Compound & Space group & Case & Theory & Remark & Result \\
\hline
gas-phase dissociative electron attachment e⁻ + PdCp → Pd⁻ + Cp & - & - & CCSD(T)//ωB97X-D3(BJ) & not checked against measurements; a structure keeps a stray imaginary mode & thermochemical threshold energy at 0 K 1.44 eV \\
α-germanium & - & $\mathrm{Sn_{Ge}}$-$\mathrm{H_{i}}$, net spin 0 μB at charge +1 and 1 μB at charge 0, in a metastable form at charge +1 & HSE & one charge is never the lowest (negative U); the pair isn't bound at some charges; one charge would lose its carrier to a band; such values missed their lab check & relaxation energy (charge +1, from the geometry of charge 0) 0.06 eV; Huang Rhys factor (charge +1, from the geometry of charge 0) 5.3; effective phonon energy (charge +1, along the +1/0 configuration coordinate) 11 meV; relaxation energy (charge 0, from the geometry of charge +1) 0.08 eV; Huang Rhys factor (charge 0, from the geometry of charge +1) 6.3; effective phonon energy (charge 0, along the +1/0 configuration coordinate) 13 meV \\
amorphous phase of In-Ga-Zn-O with 1:3:2 cation stoichiometry & - & Ga atom (bonded to 5 O; 3.40 Å from the defect) at an O vacancy (charge +2; the missing O was bonded to 2 In and 1 Zn; nearest metals In at 2.2 Å, In at 2.5 Å, Zn at 2.7 Å, Ga at 3.4 Å and Ga at 3.5 Å) & LAK on r2SCAN geometries & such values missed their lab check; a learned potential made the glass; includes a lasting rearrangement of the glass & quadrupole coupling C_Q of ⁷¹Ga -20.3 MHz \\
Pt$_{13}$In$_{9}$ & C2/m, monoclinic & r2SCAN structure, axes b < c < a & PBEsol + Boltzmann transport with a constant mean free path & not checked against measurements & transverse orbital magnetoresistance Δρ/ρ (averaged over three axes, with field times mean free path at 100 T nm) 3.7 %; transverse orbital magnetoresistance Δρ/ρ (averaged over three axes, with field times mean free path at 1000 T nm) 80 %; longitudinal orbital magnetoresistance Δρ/ρ (averaged over three axes, with field times mean free path at 100 T nm) 1.9 %; longitudinal orbital magnetoresistance Δρ/ρ (averaged over three axes, with field times mean free path at 1000 T nm) 27 % \\
silver (Ag) & Fm$\bar{3}$m, cubic & Mg substituting for Ag at an intrinsic stacking fault (ISF) on (111), relative to its site in the bulk & RPBE on rescaled r2SCAN geometries (VASP) & not checked against measurements & site energy (1.2 Å from the fault's middle, in hexagonal stacking) -0.008 eV; site energy (3.6 Å from the fault's middle, in cubic stacking) -0.001 eV \\
an O vacancy with added F near the interface of amorphous Al2O3 on bixbyite In2O3(001) & - & 1.9 Å into the amorphous Al2O3 from interface 1 & HISS & one site in one model; includes a wider rearrangement of the stack; a lower structure may be missing; not checked against measurements & binding energy (positive if bound) relative to a free F atom (Fermi level at the VBM of bixbyite In2O3) 1.42 eV; binding energy (positive if bound) relative to a free F atom (Fermi level at mid-gap of bixbyite In2O3) 3.19 eV; binding energy (positive if bound) relative to a free F atom (Fermi level at the CBM of bixbyite In2O3) 4.96 eV \\
β-silicon nitride & P6$_{3}$/m, hexagonal & $\mathrm{Ge_{Si}}$-$\mathrm{V_{N}}$, on the N site with 3 Si neighbours at a mean 1.73 Å, net spin 0 μB at charge +1 and 1 μB at charge 0, in a metastable form at charge +1 & DD-r2SCAN & such barriers missed their lab check, and real ones can be far lower & Marcus capture barrier (electron capture at charge +1) 1.67 eV; classical capture barrier from the configuration-coordinate curves (hole capture at charge 0) 1.59 eV; Marcus capture barrier (hole capture at charge 0) 0.91 eV \\
diamond cubic silicon & - & $\mathrm{Pt_{Si}}$-$\mathrm{O_{i}}$, charge 0, Cs symmetry, local vibrational mode: the highest of 2, an asymmetric Si-O-Si stretch & RPBE at r2SCAN's lattice & - & harmonic wavenumber (64-site cell, one k-point) 1057 cm-1 \\
Ir(111) with 1.0×10¹⁴ Br/cm² on its terrace & - & etch step *Ir + *Br → IrBr(g) (the Ir is an adatom, and takes Br from the terrace), 1.02 nm² cell & r2SCAN+rVV10 & the open-shell product is less sure & zero-point correction to the reaction energy (to the separated products) -0.02 eV \\
a free-standing (001) film of 16 cation layers cut from rutile (P42/mnm) SnO2 & - & bare & r2SCAN+rVV10 & not checked against measurements & surface stress along the cell's 4.75 Å edge (positive if tensile) 2.73 N/m; surface stress perpendicular to the cell's 4.75 Å edge (positive if tensile) 2.73 N/m; magnitude of the shear surface stress along the cell's 4.75 Å edge 0.00 N/m \\
CF2 adsorbed on bare monoclinic ZrO2(-111) & - & coverage 0.75 per nm², reacted: split into CF (on O and Zr) and F (on Zr), 1 C-F bond opened & HSE06-D3//r2SCAN+rVV10 & not checked against measurements; other products may be lower & reactive adsorption energy from the gas (negative if exothermic) -3.26 eV \\
gaseous Ru(C4H6)(CO) & - & name: (butadiene)(carbonyl)ruthenium & ωB97M-V//ωB97X-D3(BJ) & - & Ru 4d share of the orbital emptied by vertical ionization 92 %; root-mean-square radius of the orbital emptied by vertical ionization 1.2 Å \\
wurtzite-structure AlN containing 25 at.% magnesium and 12.5 at.% tantalum relative to total cations & - & (0001) film at +3% biaxial strain, one quasi-random Al30Mg12Ta6N48 cell & r²SCAN & the same calculation in HSE06 missed its lab check & calculated band gap (counting any defect levels) 2.08 eV \\
O vacancy in amorphous In–Ga–O with a cation ratio In:Ga of 1:2 & - & 180-atom sample no. 1, Fermi level at the conduction band minimum, against ½O2 & HSE06 (relaxed in HSE06) & a learned potential made the glass; not checked against measurements; a lower path may be missing & lowest formation energy plus long-range migration barrier (charge +2) 3.55 eV \\
the fourth transition state in the aqueous cleavage of the Si-N bond of SiF3-NH2 (a cluster model of silicon nitride) by H3PO4 & - & 3 further explicit waters, etchant at 1 mol/L, associative path; at this point: Si-N breaks and 4 H transfers & ωB97M-V/SMD//B3LYP-D4 & - & Si-N Wiberg bond order (bond to the leaving group) 0.15; intrinsic atomic orbital charge on the central Si 1.98 e; intrinsic atomic orbital charge on the leaving N -0.84 e \\
transfer of C$_{2}$H$_{5}$ from adsorbed W(C$_{2}$H$_{5}$) to the W(110) surface, leaving a W adatom & - & - & harmonic transition-state theory on r2SCAN+rVV10//rev-vdW-DF2 & the same calculation in rev-vdW-DF2 missed its lab check on barriers & log10 of the forward rate constant in s⁻¹ (200 °C) 8.6; log10 of the forward rate constant in s⁻¹ (300 °C) 9.3; log10 of the forward rate constant in s⁻¹ (400 °C) 9.9; log10 of the backward rate constant in s⁻¹ (300 °C, per site at unit coverages) 6.4 \\
amorphous HfO2 with 6.7 OH per nm² & - & reaction O-H* + Hf(NMe2)4 → O-Hf(NMe2)3* + HNMe2 (Hf(NMe2)4 = tetrakis(dimethylamido)hafnium) at a full inhibitor layer of chlorotrimethylsilane (bound by SiMe3Cl + H* → SiC3H9* + HCl; 2.5 per nm²), less one molecule per cell,, 1.19 nm² cell & HSE06-D3(BJ)//r2SCAN+rVV10 & not checked against measurements; from a constrained structure, not a true saddle; one patch of a glass that a learned potential made & transition-state energy (relative to the separated reactants) -1.22 eV; shift of the transition-state energy by the inhibitor (inhibited less uninhibited surface, each at its best site) 0.84 eV \\
gaseous 1,3-dimethylimidazol-2-ylidene (IMe) & - & C atom (bonded to 2 N), isolated molecule & r2SCAN on r2SCAN+rVV10 geometries & - & Bader charge of C (ground state) 0.81 e; Bader charge of C (with the core hole, counting its charge) 0.05 e \\
pristine aluminum (111) substrate & - & surface Al atom (bonded to 6 Al, and to Cl and Mo of the adsorbate; 0.3 Å above the adsorbate-free surface's top heavy atom) beside the adsorbed product of the step MoCl5 → MoCl4* + Cl*, coverage 0.91 per nm² & RPBE ΔSCF on r2SCAN+rVV10 geometries & its lab check passed, but had no case like this; the product may have lower forms & core-level Al 2p3/2 binding energy (from the Fermi level, calibrated to one measured line) 73.19 eV; core-level Al 2p3/2 binding-energy shift (relative to the substrate's own line) 0.55 eV \\
α-quartz SiO2 & P3221 & C on O's site & r²SCAN & this charge state isn't settled & distance from the C atom to its nearest neighbour, Si (charge -2) 1.75 Å; displacement of the C atom from the lattice site (charge -2) 0.47 Å \\
heavily hydrogen-doped ZnO (P63mc, 6.25% of the oxygen replaced, 2.6×10²¹ dopant atoms/cm³) & - & periodic array of neutral dopants, at the undoped r2SCAN lattice, site symmetry 3m, no spin-orbit coupling & HSE06 on r2SCAN geometries & not checked against measurements; another form is close in energy, and other methods may prefer it & dopant scattering potential for electrons (rms matrix element times cell volume, between states 0.60 Å⁻¹ apart and 1.05 eV from the band edge) 170 eV Å³ \\
intermediate of the gas-phase ligand exchange TaF5 + Al(N(CH3)2)3 → Ta(N(CH3)2)F4 + Al(N(CH3)2)2F & - & singlet, with both the old and the new bonds & ωB97M-V//ωB97X-D3(BJ) & not checked against measurements & enthalpy at 298 K relative to the separated reactants -192.7 kJ/mol \\
dissociative ionization of gas-phase TaCl$_{2}$Br by electron impact to give TaClBr⁺ + Cl + 2e⁻ & - & - & B2GP-PLYP-D3(BJ)//ωB97X-D3(BJ) & not checked against measurements; a ground state's spin is unsure & thermochemical threshold energy at 0 K 12.36 eV \\
zinc-blende boron nitride & - & $\mathrm{Ga_{B}}$, neutral, 1e20 defects/cm³ & PBEsol (partly with r2SCAN force constants) + T-matrix and Boltzmann transport & the same calculation in r2SCAN missed its lab check & mean phonon-defect scattering rate (3 THz) 0.80 ns⁻¹; mean phonon-defect scattering rate (4 THz) 3.7 ns⁻¹; mean phonon-defect scattering rate (6 THz) 100 ns⁻¹; mean phonon-defect scattering rate (8 THz) 420 ns⁻¹; mean phonon-defect scattering rate (12 THz) 73 ns⁻¹; mean phonon-defect scattering rate (16 THz) 89 ns⁻¹ \\
zinc-blende InP & F-43m & As on In's site, in its lowest form at each charge & HSE & - & isotropic principal value of the elastic dipole (positive if it expands the crystal) (charge +2, Fermi level at the valence band top) -2.2 eV \\
gaseous tBuNHNH2 & - & name: tert-butylhydrazine & binary-encounter-Bethe (BEB) theory on Hartree-Fock orbitals with an ωB97M-V threshold & not checked against measurements & total electron-impact ionization cross section at 10 eV 0.143 Å²; total electron-impact ionization cross section at 12 eV 0.505 Å²; total electron-impact ionization cross section at 15 eV 1.69 Å²; total electron-impact ionization cross section at 20 eV 4.88 Å²; total electron-impact ionization cross section at 30 eV 9.93 Å²; total electron-impact ionization cross section at 50 eV 14.4 Å² \\
zinc-blende gallium phosphide & F$\bar{4}$3m, cubic & $\mathrm{Sn_{Ga}}$, with the pure elements as reservoirs & r2SCAN with HSE06 band edges & not checked against measurements & formation energy with Fermi level in mid gap 1.43 eV; most stable charge with Fermi level in mid gap 1 e \\
clean (100) surface of TiN & - & reaction HCOOH → CHO2* + H* (by C-H scission, on the surface's metal atoms), 1.16 nm² cell, gas at 10 Pa & transition-state theory on r2SCAN+rVV10 & this method missed its lab check on sticking probabilities; assumes that the H is carried off; with estimated vibrations & log10 of the net rate per site in s⁻¹, ignoring competing reactions (150 °C) 0.2; log10 of the net rate per site in s⁻¹, ignoring competing reactions (250 °C) 1.1; log10 of the net rate per site in s⁻¹, ignoring competing reactions (350 °C) 0.9; log10 of the net rate per site in s⁻¹, ignoring competing reactions (450 °C) 0.8 \\
asymmetric 93° grain boundary (-1 -1 0)/(4 0 1) in C49 ZrSi2 & - & - & r²SCAN & not checked against measurements & grain boundary energy 1.29 J/m² \\
bare NiAl (110) substrate & - & O atom (in Cl3MoO; bonded to Mo, and to Al of the surface) of reacted MoOCl4 (split into Cl3MoO (on Al and Ni) and Cl (on Al and Ni)), coverage 1.08 per nm² & PBEsol ΔSCF on r2SCAN+rVV10 geometries & its lab check passed, but had no case like this; other products may be lower & core-level O 1s binding energy (from the Fermi level, calibrated to one measured line) 530.32 eV \\
InGaZnO$_{4}$ (amorphous, low density, 5.53 g/cm³) & - & O atom (bonded to 1 In, 1 Ga and 1 Zn; 2.73 Å from the defect) at an O vacancy (charge +2; the missing O was bonded to 2 In, 1 Ga and 1 Zn; nearest metals Ga at 2.0 Å, Zn at 2.0 Å, In at 2.2 Å, In at 2.7 Å and In at 2.8 Å) & r²SCAN & not checked against measurements; a learned potential made the glass; without the cell's charged background, about 0.2 eV higher per unit of positive charge; with the core hole its sign may differ & initial-state O 1s binding-energy shift (relative to its element's mean in the defect-free film) 0.19 eV; initial-state O 1s binding-energy shift (relative to the same atom without the defect) 0.16 eV \\
amorphous Al$_{2}$O$_{3}$ film surface with an areal OH density of 7.2/nm² & - & tricarbonyl(trimethylenemethane)ruthenium adsorbed on a full inhibitor layer of bis(dimethylamino)dimethylsilane (bound by SiMe2(NMe2)2 + H* → SiC4H12N* + C2H7N; 1.8 per nm²), 1.11 nm² cell & transition-state theory on ωB97M-V//r2SCAN+rVV10 & not checked against measurements; one patch of a glass that a learned potential made; the slab has a lower form; with estimated vibrations & log10 of the rate constant of molecular desorption in s⁻¹ (150 °C) 11.7; log10 of the rate constant of molecular desorption in s⁻¹ (250 °C) 12.9 \\